Computed values

When Sb substituting for Te (site 4 of 7) in WMo3SeTe7 in P3m1 (14.3% Sb) is calculated with r2SCAN+rVV10 (remark: doubtful: the moment doesn't fit the electron count, so bands are partly filled on this k-mesh), the net spin moment of the cell is 0.532 μB and the largest spin moment on one atom is 0.319 μB.
When a neutral lithium interstitial defect in cubic TiPtSi in F-43m, no. 216 (24-atom supercell) is calculated with WC (remark: doubtful), the net spin moment of the cell is 0.343 μB and the largest spin moment on one atom is 0.047 μB.
When C substituting for N (site 3 of 3) in Y2ScIn3N6 in C2 (5.56% C) is calculated with GGA-PBEsol (remark: doubtful), the net spin moment of the cell is 0.226 μB and the largest spin moment on one atom is 0.062 μB.
When a neutral P vacancy (site 2 of 3) in B3Al3P5As in Pmm2 (24-atom cell) is calculated with GGA-PBE (remark: doubtful: the moment doesn't fit the electron count, so bands are partly filled on this k-mesh), the net spin moment of the cell is 0.690 μB and the largest spin moment on one atom is 0.038 μB.
When a neutral indium-site vacancy (next to 4 P) in rhombohedral In2Al2P3As in R3m, no. 160 (32-atom supercell) is calculated with vdW-DF-cx (remark: doubtful), the net spin moment of the cell is 0.909 μB.
We ran GGA-PBEsol on a neutral In vacancy (site 1 of 3) in In5Al2N7 in C2 (28-atom cell) and found that its net spin moment of the cell is 3 μB and its largest spin moment on one atom is 0.464 μB.
We ran HSE06 hybrid DFT on a neutral tungsten-on-selenium antisite in a sheet of tungsten(IV) selenide (WSe2) (36-atom supercell) and found that its net spin moment of the cell is 2 μB and its largest spin moment on one atom is 1.536 μB.
We ran DFT-LDA on a neutral cobalt-site vacancy in spinel cobalt(II) chromite in Fd-3m, no. 227 (28-atom supercell) and found that its net spin moment of the cell is 13 μB and its largest spin moment on one atom is 2.488 μB.
When a substitutional oxygen impurity at the nitrogen site (next to 2 Ge and 1 Si) in rhombohedral Ge3Si3N8 in R3, no. 146 (site fraction 1/16) is calculated with GGA-PBE, the net spin moment of the cell is 0.926 μB and the largest spin moment on one atom is 0.189 μB.
When a neutral arsenic-site vacancy in wurtzite boron monoarsenide (36-atom supercell) is calculated with GGA-PBEsol (remark: doubtful: the moment doesn't fit the electron count, so bands are partly filled on this k-mesh), the net spin moment of the cell is 0.564 μB and the largest spin moment on one atom is 0.149 μB.
We ran PBE0 on a substitutional carbon impurity at the nitrogen site (site 5 of 6) in trigonal Ga2AlN3 in P3m1, no. 156 (5.56% C substitution) (remark: doubtful: the moment doesn't fit the electron count, so bands are partly filled on this k-mesh) and found that its net spin moment of the cell is 0.556 μB and its largest spin moment on one atom is 0.154 μB.
We ran RPBE+D3 on a neutral indium-site vacancy in trigonal InGa3N4 in P3m1, no. 156 (32-atom supercell) (remark: doubtful: the moment doesn't fit the electron count, so bands are partly filled on this k-mesh) and found that its net spin moment of the cell is 2.598 μB and its largest spin moment on one atom is 0.229 μB.
We ran r2SCAN meta-GGA on a neutral lithium-site vacancy (site 1 of 3) in layered Li2MnO3 (36-atom supercell) (remark: doubtful) and found that its net spin moment of the cell is 0.003 μB and its largest spin moment on one atom is 2.676 μB.
We ran GGA-PBE on a neutral lithium-site vacancy in rhombohedral dilithium oxide (Li2O) in R-3m, no. 166 (biaxially strained by +1.6% in the (111) plane, cell of 24 atoms) (remark: doubtful) and found that its net spin moment of the cell is 0.437 μB and its largest spin moment on one atom is 0.105 μB.
We ran mBJ on a neutral Zr vacancy in HfZrO4 in I41/a (24-atom cell) and found that its net spin moment of the cell is 4 μB and its largest spin moment on one atom is 0.772 μB.
We ran WC on a neutral zinc-site vacancy in rock salt zinc monoxide (32-atom supercell) and found that its net spin moment of the cell is 1.997 μB and its largest spin moment on one atom is 0.146 μB.
We ran DFT-LDA on a substitutional nitrogen impurity at the oxygen site (site 3 of 6) in trigonal MgCdZn4O6 in P3m1, no. 156 (site fraction 1/18) (remark: doubtful) and found that its net spin moment of the cell is 0.217 μB and its largest spin moment on one atom is 0.059 μB.
When a neutral hydrogen interstitial defect in hexagonal tin monocarbide (SnC) in P6_3mc, no. 186 (32-atom supercell) is calculated with mBJ (remark: doubtful), the net spin moment of the cell is 0.000 μB and the largest spin moment on one atom is 0.000 μB.
We ran r2SCAN meta-GGA on Be substituting for Li in LiCr3O8 in Pnnm (1 in 4) (remark: not the ground state) and found that its net spin moment of the cell is 13 μB and its largest spin moment on one atom is 2.292 μB.
We ran GGA-PBE on a substitutional nitrogen impurity at the oxygen site (site 5 of 5) in B-type yttrium sesquioxide (site fraction 1/18) and found that its net spin moment of the cell is 1 μB and its largest spin moment on one atom is 0.654 μB.
When a substitutional vanadium impurity at the tin site (site 1 of 2) in rhombohedral MgCdSn2O6 in R3, no. 146 (site fraction 1/8) is calculated with GGA-PBEsol, the net spin moment of the cell is 0.924 μB and the largest spin moment on one atom is 0.841 μB.
When a neutral arsenic-site vacancy (site 4 of 5) in trigonal Al6PAs5 in P3m1, no. 156 (48-atom supercell) is calculated with GGA-PBE (remark: doubtful: the moment doesn't fit the electron count, so bands are partly filled on this k-mesh), the net spin moment of the cell is 0.769 μB and the largest spin moment on one atom is 0.050 μB.
We ran r2SCAN meta-GGA on a neutral barium-site vacancy in cubic Ba2SnTiO6 in Fm-3m, no. 225 (30-atom supercell) and found that its net spin moment of the cell is 2 μB and its largest spin moment on one atom is 0.137 μB.
When a substitutional tellurium impurity at the iodine site in trigonal K3ClI2 in P-3m1, no. 164 (site fraction 1/8) is calculated with DFT-LDA, the net spin moment of the cell is 1 μB and the largest spin moment on one atom is 0.334 μB.
When a neutral O interstitial in ilmenite-type MnSnO3 in R-3 (40-atom cell) is calculated with vdW-DF-C09 (remark: doubtful: the k-mesh, or the interpolation on it, may be too coarse), the net spin moment of the cell is 0.074 μB.
We ran GGA-PBE on a neutral gallium-site vacancy in cubic spinel zinc gallium oxide (28-atom supercell) and found that its net spin moment of the cell is 3 μB and its largest spin moment on one atom is 0.394 μB.
When a neutral potassium-site vacancy in tetragonal KNaMg2As2 in P4mm, no. 99 (24-atom supercell) is calculated with HSEsol (remark: doubtful), the net spin moment of the cell is 1 μB.
When Cl substituting for S in antifluorite Li2S in Fm-3m (12.5% Cl) is calculated with GGA-PBEsol (remark: doubtful), the net spin moment of the cell is 0.250 μB and the largest spin moment on one atom is 0.002 μB.
When a substitutional zinc impurity at the sodium site (site 2 of 2) in rhombohedral Na2TaNbO6 in R3, no. 146 (site fraction 1/6) is calculated with GGA-PBE (remark: doubtful), the net spin moment of the cell is 0.246 μB and the largest spin moment on one atom is 0.074 μB.
We ran HSEsol on a neutral germanium-site vacancy (next to 1 Ge and 3 Si) in triclinic SiGe in P1, no. 1 (36-atom supercell) (remark: doubtful) and found that its net spin moment of the cell is 2 μB.
We ran GGA-PBEsol on a substitutional fluorine impurity at the oxygen site in ferroelectric sodium nitrite (site fraction 1/16) and found that its net spin moment of the cell is 1 μB and its largest spin moment on one atom is 0.458 μB.
We ran PW91 on a substitutional lead impurity at the yttrium site in rhombohedral YAgF4 in R-3m, no. 166 (site fraction 1/4) and found that its net spin moment of the cell is 1 μB and its largest spin moment on one atom is 0.188 μB.